Calculated properties

- PdZnAgCu (No. 99): r2SCAN ρ 10.00 g/cm³, mean NN distance 2.572 angstrom, unit cell dimension a 2.999 angstrom, c-axis lattice parameter 6.335 angstrom, ⟨d⟩ from the Zn site to its 12 NNs 2.719 angstrom
- Ta2V3CN4 (P3m1): r2SCAN ρ 10.06 g/cm³, mean NN distance 2.123 angstrom, unit cell dimension a 2.851 angstrom, c-axis lattice parameter 13.66 angstrom, ⟨d⟩ from the V site to its 6 NNs 2.106 angstrom
- Ga₄PAs₂Sb (No. 121): r2SCAN ρ 5.145 g/cm³, mean NN distance 2.428 angstrom, unit cell dimension a 5.734 angstrom, c-axis lattice parameter 11.42 angstrom, ⟨d⟩ from the Ga site to its 4 NNs 2.482 angstrom
- CdCo3O4 (R-3m): PBEsol (remark: not the ground state) ρ 7.359 g/cm³, mean NN distance 2.125 angstrom, unit cell dimension a 3.101 angstrom, c-axis lattice parameter 28.71 angstrom, ⟨d⟩ from the Co site to its 6 NNs 2.100 angstrom
- PtNiGe₂ (No. 26): r2SCAN ρ 11.15 g/cm³, mean NN distance 2.397 angstrom, unit cell dimension a 3.570 angstrom, lattice parameter b 6.026 angstrom, c-axis lattice parameter 5.523 angstrom, ⟨d⟩ from the Pt site to its 10 NNs 2.709 angstrom
- Ga4AlP3Sb2 (R3m): r2SCAN ρ 4.524 g/cm³, mean NN distance 2.431 angstrom, unit cell dimension a 4.055 angstrom, c-axis lattice parameter 49.67 angstrom, ⟨d⟩ from the P site to its 4 NNs 2.426 angstrom
- Sr2Y (I4/mmm): PBEsol ρ 3.441 g/cm³, mean NN distance 3.790 angstrom, unit cell dimension a 3.906 angstrom, c-axis lattice parameter 16.71 angstrom, ⟨d⟩ from the Y site to its 12 NNs 3.829 angstrom
- Hf₃P₄ (No. 220): r2SCAN ρ 9.132 g/cm³, mean NN distance 2.662 angstrom, unit cell dimension a 7.828 angstrom, ⟨d⟩ from the P site to its 9 NNs 2.793 angstrom
- SrSiF₆ (No. 225): PBEsol ρ 2.774 g/cm³, mean NN distance 1.789 angstrom, unit cell dimension a 8.193 angstrom, ⟨d⟩ from the Sr site to its 6 NNs 2.393 angstrom
- HfGe₂ (No. 180): r2SCAN ρ 10.20 g/cm³, mean NN distance 2.757 angstrom, unit cell dimension a 5.103 angstrom, c-axis lattice parameter 7.015 angstrom, ⟨d⟩ from the Hf site to its 10 NNs 2.876 angstrom
- AuAs (No. 74): PBEsol ρ 11.44 g/cm³, mean NN distance 2.521 angstrom, unit cell dimension a 3.634 angstrom, lattice parameter b 10.26 angstrom, ⟨d⟩ from the As site to its 4 NNs 2.521 angstrom
- TiWIr₆ (No. 123): r2SCAN ρ 20.00 g/cm³, mean NN distance 2.717 angstrom, unit cell dimension a 5.456 angstrom, c-axis lattice parameter 3.862 angstrom, ⟨d⟩ from the Ti site to its 12 NNs 2.736 angstrom
- 3R-MoTe₂ (No. 160): r2SCAN+rVV10 ρ 7.527 g/cm³, mean NN distance 2.721 angstrom, unit cell dimension a 3.546 angstrom, c-axis lattice parameter 21.34 angstrom, ⟨d⟩ from the Te site to its 3 NNs 2.721 angstrom; vs observed: MoTe2 (P63/mmc): density 7.7 g/cm³
- cubic spinel CdIn₂O₄: r2SCAN ρ 6.925 g/cm³, mean NN distance 2.188 angstrom, unit cell dimension a 9.201 angstrom, average distance between In and its 6 nearest neighbours 2.186 angstrom; vs observed: density 6.92 g/cm³ (spinel, powder), a = 9.167 Å (spinel)
- Ga₄PAsSb₂ (No. 25): HSE06 ρ 5.194 g/cm³, mean NN distance 2.516 angstrom, unit cell dimension a 4.143 angstrom, lattice parameter b 4.144 angstrom, c-axis lattice parameter 11.70 angstrom, ⟨d⟩ from the Ga site to its 4 NNs 2.538 angstrom
- VWSe₂Te₂ (No. 187): r2SCAN+rVV10 ρ 7.762 g/cm³, mean NN distance 2.613 angstrom, unit cell dimension a 3.428 angstrom, c-axis lattice parameter 13.62 angstrom, ⟨d⟩ from the V site to its 6 NNs 2.666 angstrom
- Sc₂Cu₃In₂ (No. 166): r2SCAN ρ 6.616 g/cm³, mean NN distance 2.716 angstrom, unit cell dimension a 4.526 angstrom, c-axis lattice parameter 21.65 angstrom, first-shell ⟨d⟩ at the Cu site 2.886 angstrom
- MnVCo₆Al₄ (No. 139): r2SCAN (remark: doubtful) ρ 6.798 g/cm³, mean NN distance 2.456 angstrom, unit cell dimension a 4.002 angstrom, c-axis lattice parameter 17.31 angstrom, average distance between Mn and its 8 nearest neighbours 2.453 angstrom, average distance between V and its 8 nearest neighbours 2.453 angstrom
- CuHf₂Bi₃ (No. 115): r2SCAN ρ 12.32 g/cm³, mean NN distance 2.953 angstrom, unit cell dimension a 4.025 angstrom, c-axis lattice parameter 8.717 angstrom, first-shell ⟨d⟩ at the Bi site 2.999 angstrom
- Sr₄Mg₄Si₃Ge (No. 6): r2SCAN ρ 3.286 g/cm³, mean NN distance 2.943 angstrom, unit cell dimension a 7.823 angstrom, lattice parameter b 4.607 angstrom, c-axis lattice parameter 8.476 angstrom, cell angle beta (conventional cell) 90.11 degrees
- NaRbBi₂Te₄ (No. 5): r2SCAN ρ 5.391 g/cm³, mean NN distance 3.043 angstrom, unit cell dimension a 9.397 angstrom, lattice parameter b 10.08 angstrom, c-axis lattice parameter 7.974 angstrom, cell angle beta (conventional cell) 122.2 degrees
- Mg₃HgS₂Se₂ (No. 25): HSE06 ρ 4.080 g/cm³, mean NN distance 2.506 angstrom, unit cell dimension a 4.158 angstrom, lattice parameter b 8.301 angstrom, c-axis lattice parameter 5.844 angstrom, average distance between Mg and its 4 nearest neighbours 2.516 angstrom
- HfPdGa (No. 187): r2SCAN ρ 11.61 g/cm³, mean NN distance 2.676 angstrom, unit cell dimension a 4.393 angstrom, c-axis lattice parameter 3.036 angstrom, ⟨d⟩ from the Hf site to its 14 NNs 2.967 angstrom
- B2 FeV, biaxially strained by -2% in the (001) plane: r2SCAN (remark: doubtful) ρ 7.205 g/cm³, mean NN distance 2.520 angstrom, minimum first-shell coordination distance d_min of V 2.520 angstrom, distance from vanadium to the furthest atom in its first coordination sphere 2.520 angstrom, relative change in the (001) interplanar spacing 0.918 %
- AgCuTl₂Te₄ (No. 82): r2SCAN ρ 6.789 g/cm³, mean NN distance 2.685 angstrom, unit cell dimension a 6.409 angstrom, c-axis lattice parameter 12.99 angstrom, ⟨d⟩ from the Tl site to its 4 NNs 2.910 angstrom
- Tl₂SBr₂Cl₄ (No. 139): HSE06 ρ 4.744 g/cm³, mean NN distance 2.626 angstrom, unit cell dimension a 7.144 angstrom, c-axis lattice parameter 10.18 angstrom, mean nearest-neighbor distance dNN(Cl) 2.306 angstrom, mean nearest-neighbor distance dNN(Br) 2.478 angstrom
- Zr₄Al₅B₃ (No. 187): r2SCAN ρ 4.841 g/cm³, mean NN distance 2.369 angstrom, unit cell dimension a 7.591 angstrom, c-axis lattice parameter 3.659 angstrom, average distance between B and its 3 nearest neighbours 2.142 angstrom, average distance between Al and its 3 nearest neighbours 2.226 angstrom
- AgCu₂Pt (No. 40): r2SCAN ρ 12.75 g/cm³, mean NN distance 2.605 angstrom, unit cell dimension a 4.418 angstrom, lattice parameter b 9.532 angstrom, c-axis lattice parameter 5.319 angstrom, ⟨d⟩ from the Pt site to its 12 NNs 2.706 angstrom
- Sc₃Li₂Zn (No. 123): PBEsol ρ 3.020 g/cm³, mean NN distance 2.923 angstrom, unit cell dimension a 3.372 angstrom, c-axis lattice parameter 10.36 angstrom, ⟨d⟩ from the Li site to its 8 NNs 2.986 angstrom
- SrCd₂Ag₃ (No. 191): r2SCAN ρ 7.705 g/cm³, mean NN distance 2.949 angstrom, unit cell dimension a 5.852 angstrom, c-axis lattice parameter 4.622 angstrom, ⟨d⟩ from the Cd site to its 6 NNs 2.863 angstrom
- Pt2B (Pnnm): r2SCAN ρ 16.96 g/cm³, mean NN distance 2.155 angstrom, unit cell dimension a 4.242 angstrom, lattice parameter b 5.639 angstrom, c-axis lattice parameter 3.283 angstrom, ⟨d⟩ from the Pt site to its 3 NNs 2.163 angstrom
- IrPd₇ (No. 225): r2SCAN ρ 13.18 g/cm³, mean NN distance 2.753 angstrom, unit cell dimension a 7.787 angstrom, ⟨d⟩ from the Pd site to its 12 NNs 2.753 angstrom